| compound | case | functional | remark | result |
|---|---|---|---|---|
| anatase cell of 8 TiO₂ units with 1 Ga and 1 Ta occupying Ti positions | stress-free P-42m cell, most stable atomic arrangement found | r²SCAN+rVV10 | not checked against measurements | shortest lattice constant 3.778 Å; middle lattice constant 3.778 Å; longest lattice constant 9.669 Å; volume per formula unit 34.51 Å³; largest displacement from an ideal site 0.06 Å |
| single Al atom on free-standing monolayer 1H-MoS₂ with one S of the top layer substituted by O | - | r²SCAN+rVV10 | not checked against measurements | barrier to pass through the sheet from where it lands (from above) 4.03 eV; barrier to pass through the sheet from where it lands (from below) 3.29 eV |
| perovskite-phase SrTiO₃ with Ca occupying 4 of the Sr sites in 8 formula units | one quasi-random cell, (001) film at +3% biaxial strain, space group Pm, pseudocubic axes a ≤ b, single domain at 0 K and fixed strain | LDA | the same calculation in r2SCAN+rVV10 missed its lab check; the perovskite cell's tilts and polarity may come from its cation order; for one orientation of the dopants; the cell is polar, so this may be a frozen ferroelectric's response; omits the quantum motion that keeps real SrTiO3 non-polar | permittivity between fields of ±1 MV/cm (normal to the film) 45.8; polarization induced by 1 MV/cm (normal to the film) 3.97 μC/cm²; energy density stored at 1 MV/cm (normal to the film) 1.98 J/cm³ |
| gaseous WO(SiHCl2)Cl3 | - | ωB97X-D3(BJ) | - | dipole moment 0.49 D |
| TiO₂ in the rutile structure with Ti partially replaced by Er and Ta (1 and 1, respectively, in 8 formula units) | lowest-energy configuration found, relaxed to zero stress, space group Cm, parent rutile axes with a ≤ b | PBEsol | not checked against measurements; the cell is polar, so this may be a frozen ferroelectric's response; undoped rutile TiO2 comes out much too soft; includes local shifts around the defects | ionic polarization from formal charges 4.5 μC/cm² |
| reaction 2 MoOF4(g) + 6 HI(g) → Mo(s) + MoO2F2(g) + 3 I2(g) + 6 HF(g) | - | optB88-vdW//rev-vdW-DF2 | this method missed its lab check, putting depositions too far uphill | electronic reaction energy 2.38 eV; reaction free energy with each gas at 1 bar (200 °C) 1.58 eV; reaction free energy with each gas at 1 bar (300 °C) 1.32 eV; reaction free energy with each gas at 1 bar (400 °C) 1.06 eV |
| gaseous HfCp2Cl2 | name: dichlorobis(cyclopentadienyl)hafnium | ωB97M-V without VV10//ωB97X-D3(BJ) | - | dipole moment 4.63 D |
| clean amorphous HfO₂ surface | ligand transfer O* + Hacnac → O-H* + acnac* (acnac = 4-iminopent-2-en-2-olate), which hands acnac to a top Hf atom (originally bonded to 5 O), 1.19 nm² surface cell | RPBE//r²SCAN+rVV10 | not checked against measurements; one patch of a glass that a learned potential made | activation barrier (from the adsorbed state) 0.18 eV; transition-state energy (relative to the separated reactants) -0.71 eV; reverse barrier 0.04 eV |